Computed values

## pristine Cu(111), reaction C2H3O2* → C2H3O* + O* at a full inhibitor layer of acetic acid (bound by AcOH → C2H3O2* + ½ H2; 6.7 per nm²), 1.48 nm² cell
transition-state theory on rev-vdW-DF2//r2SCAN+rVV10 results
remark: r2SCAN+rVV10 missed its lab check on layers' densities and losses; faster ways of decomposing weren't searched; the product can fall back, so it assumes a further step that takes 1 s; the products may lie far above their lowest places
log10 of the net rate per site in s⁻¹ at 150 °C, ignoring competing reactions: -27.2
log10 of the net rate per site in s⁻¹ at 250 °C, ignoring competing reactions: -22.0
log10 of the net rate per site in s⁻¹ at 350 °C, ignoring competing reactions: -18.5
log10 of the net rate per site in s⁻¹ at 450 °C, ignoring competing reactions: -15.9

## the gas-phase insertion WOCl4 + SiF2 → WO(SiClF2)Cl3
ωB97X-D3(BJ) results
ΔS_rxn at 298 K and 1 bar: -164.5 J/(mol K)
zero-point energy correction to the reaction enthalpy: 7.8 kJ mol⁻¹

## bare (110) face of RuAl, Ga atom (in ClGa; bonded to Cl, and to 2 Ru of the surface) of reacted GaCl3 (split into ClGa (on Ru) and 2 × Cl (on Al and Ru)), coverage 1.00 per nm²
r2SCAN ΔSCF on r2SCAN+rVV10 geometries results
remark: its lab check passed, but had no case like this; its calibration, in a metal, may not carry over; other products may be lower
Ga 2p3/2 core-level binding energy relative to E_F (calibrated against one experimental peak): 1116.45 eV

## gas-phase electron-impact dissociative ionization BH3 + e⁻ → H⁺ + BH2 + 2e⁻
PBE0-D3(BJ)//ωB97X-D3(BJ) results
remark: not checked against measurements
0 K thermochemical threshold energy: 17.95 eV

## Rb + Sr system (two neutral atoms in free space), lowest electronic state found, relative to the separate atoms
scalar-relativistic r2SCAN results
remark: not checked against measurements
two-body interaction energy at 1.3 Å separation: 71.04 eV
two-body interaction energy at 1.4 Å separation: 50.78 eV
two-body interaction energy at 1.5 Å separation: 36.68 eV
two-body interaction energy at 1.6 Å separation: 26.76 eV
two-body interaction energy at 1.8 Å separation: 14.63 eV
two-body interaction energy at 2 Å separation: 8.335 eV

## amorphous HfO2 with 6.7 OH per nm², (cyclopentadienyl)tris(dimethylamido)hafnium adsorbed on a full inhibitor layer of butyl(dimethylamino)dimethylsilane (bound by SiMe2(nBu)(NMe2) + H* → SiC6H15* + C2H7N; 2.5 per nm²), less one molecule per cell,, 1.19 nm² cell
optB88-vdW//r2SCAN+rVV10 results
remark: not checked against measurements; one patch of a glass that a learned potential made
molecular adsorption energy (negative if bound): -1.24 eV

## DB_As (back bonds to 2 Ga + 1 Al) near the Al2O3/GaAs interface on the As-terminated (001) face of GaAs, 1.0 Å into the GaAs from interface 2, the lower As-terminated (001) face of GaAs against Al2O3, total charge 0, reaction: among the atoms of As• + HF, a step that breaks As-H and Al-F and forms As-H and Al-F
r2SCAN+rVV10 results
remark: one path at one site in one model; an end point may not be fully relaxed; not checked against measurements
energy of the initial state relative to the neutral passivated site alone and a free H atom: -3.13 eV
energy of the final state relative to the neutral passivated site alone and a free H atom: -2.00 eV

## one Ir atom on free-standing pristine monolayer h-BN, at the transition state for passing through
r2SCAN+rVV10 results
perpendicular distance from the mid-plane of the sheet: 0.05 Å
Bader charge of Ir: 0.14 e
site-projected moment of Ir (Hirshfeld scheme): 0.47 μ_B
total magnetic moment: 1 μ_B
closest Ir–B distance: 1.88 Å
closest Ir–N distance: 1.99 Å

## Yb-doped wurtzite GaN with Yb on 33.3% of cation sites, stress-free, one quasi-random Ga32Yb16N48 cell, uniform polarization reversal through the layered hexagonal structure
PBEsol results
remark: the same calculation in r2SCAN+rVV10 missed its lab check; real films switch at far lower fields
E_c,int from the path's maximum slope, forward direction: 20.5 MV/cm
homogeneous-switching coercive field from the path's steepest slope, backward: 20.5 MV/cm

## Si-terminated bare CoSi2(111) surface (outermost trilayer Si-Co-Si), F atom (bonded to Si of the surface; one of 3 alike) of reacted SF4 (split into FS (on Co and Si) and 3 × F (on Si)), coverage 0.91 per nm²
PBEsol ΔSCF on r2SCAN+rVV10 geometries results
remark: its lab check passed, but had no case like this; other products may be lower
F 1s core-level binding energy relative to E_F (calibrated against one experimental peak): 684.86 eV

## silanol-terminated SiO2 (α-cristobalite, (101) face) with 4.9 single ≡Si–OH sites per nm², O atom (in C2H7HfO2; bonded to C and Hf; accepting an H bond from O; one of 2 alike) of the adsorbed product of the step O-Hf(OMe)3* → O-HfH(OMe)2* + H2C=O (earlier: Hf(OMe)4 monomer binds at O-H and loses OMe as MeOH), coverage 0.61 per nm²
HSE06 ΔSCF on r2SCAN+rVV10 geometries results
remark: not checked against measurements; the product may have lower forms
O 1s core-electron binding energy shift (ΔCEBE) relative to O bonded to both C and Hf in gas-phase tetramethoxyhafnium: 0.24 eV

## pristine Mo(110), reaction C2H5S* → C2H4 + SH* at a full inhibitor layer of diethyl sulfide (bound by Et2S → C2H5S* + C2H5*; 2.6 per nm²), 1.54 nm² cell
r2SCAN+rVV10 results
remark: the reference surface relaxed to a lower form; the saddle may be that of another motion
minimum possible magnitude of the transition state's imaginary frequency: 856 cm-1

## the aqueous equilibrium [TiOCl3(OH)]²⁻ + Cl⁻ + H⁺ ⇌ [TiOCl4]²⁻ + H2O
DLPNO-CCSD(T)/CBS//B3LYP-D4 plus ωB97M-V/SMD solvation with no outer waters and a literature proton hydration energy results
remark: not checked against measurements, and ωB97M-V/SMD's mean absolute error on binding constants is 8.1 log units
log10(K_eq) at T = 25 °C: 11.9

## NH2/H-terminated Si(100)-(2×1) (one of each per dimer, all NH2 on the same side of the dimer row), reaction N-H* + SiMe3(NMe2) → N-SiMe3* + HNMe2 (SiMe3(NMe2) = (dimethylamino)trimethylsilane), 1.18 nm² cell, gas at 10 Pa
transition-state theory on optB88-vdW//r2SCAN+rVV10 results
remark: r2SCAN+rVV10 missed its lab check on sticking probabilities
log10 of the net rate per site in s⁻¹ at 150 °C, ignoring competing reactions: -10.1
log10 of the net rate per site in s⁻¹ at 250 °C, ignoring competing reactions: -8.7
log10 of the net rate per site in s⁻¹ at 350 °C, ignoring competing reactions: -7.7
log10 of the net rate per site in s⁻¹ at 450 °C, ignoring competing reactions: -7.0

## reaction Ti(N(CH3)2)(Cp)* → Ti(Cp)* + N(CH3)2* on Si-terminated C54-TiSi2(111)
rev-vdW-DF2 results
remark: this method puts whole depositions too far uphill
reaction energy with each species adsorbed separately: -0.49 eV

## reaction EtCpH* → (EtCp)* + H* on Al/Ir-terminated IrAl(110), EtCpH: 1-ethylcyclopentadiene
r2SCAN+rVV10//rev-vdW-DF2 results
remark: the same calculation in rev-vdW-DF2 missed its lab check
transition-state energy relative to the adsorbed reactant: 1.05 eV
transition-state energy relative to the gas-phase reactant: -1.40 eV